Simulation summary

crystal  case  method  remark  shortest bond length W-Cl [Å]  longest bond length W-Cl [Å]  shortest bond length W-O (to the surface) [Å]  longest bond length W-O (to the surface) [Å]  height above the adsorbate-free surface's top heavy atom [Å]
Mo(110), with half a layer of O in threefold hollows (2×1)  W atom (in Cl4W; bonded to 4 Cl, and to 2 O of the surface) of reacted WCl5 (split into Cl4W (on Mo and O) and Cl (on Mo)), coverage 0.89 per nm²  r2SCAN+rVV10  other products may be lower  2.28  2.54  1.97  2.11  1.5